{"compound": "PtNi3In4", "space_group": "R3", "method": "PET-OMat-S (machine-learned potential)", "ΔHf [eV/atom]": -0.16}
{"compound": "Sc2ZrO5", "space_group": "Cmc21, #36", "method": "GGA-PBEsol", "ΔHf [eV/atom]": -3.60}
{"compound": "Ga4TeSe2S", "space_group": "P3m1, #156", "method": "PET-MAD-S 1.6+D3(BJ) (machine-learned potential)", "ΔHf [eV/atom]": -0.63}
{"compound": "Nb2SeTe3", "space_group": "P3m1", "method": "DFT-LDA", "remark": "doubtful: it includes the strain energy of another functional's geometry", "ΔHf [eV/atom]": -0.53}
{"compound": "TaW2Mo", "space_group": "F-43m", "method": "GGA-PBEsol", "ΔHf [eV/atom]": -0.11}
{"compound": "ScPb2NbO6", "space_group": "Pmm2", "method": "GGA-PBEsol", "ΔHf [eV/atom]": -2.37}
{"compound": "GaAlPSb", "space_group": "I-4m2", "method": "optB88-vdW", "remark": "doubtful: it includes the strain energy of another functional's geometry", "ΔHf [eV/atom]": -0.32}
{"compound": "BaMgSe2O7", "space_group": "Ama2, #40", "method": "GGA-PBE", "ΔHf [eV/atom]": -1.48}